Formula	Space group	Theory	Result
Cs2CuCl7	I4/mmm	r²SCAN+rVV10	NN Cu–Cl separation 2.18 Å; nearest-neighbour spacing d(Cl–Cl) 2.29 Å; NN Cs–Cl separation 3.71 Å
Ba-In-Bi compound BaInBi3	#31	r²SCAN+rVV10	NN In–Bi separation 2.95 Å; NN Ba–Bi separation 3.52 Å
Ti2Mn12P7	P-6	r2SCAN	NN Mn–P separation 2.27 Å; NN Ti–P separation 2.68 Å
calcium ruthenium gallium carbide CaRu2GaC	#63	r2SCAN	NN Ru–C separation 1.83 Å; NN Ru–Ga separation 2.52 Å; NN Ca–C separation 2.75 Å